Simulation summary

[DFT-r2SCAN] K2S2Zn (010) surface (#72): ionization energy = 3.87 eV
[DFT-r2SCAN] CaGa2O4 (110) surface (#33): ionization energy = 6.09 eV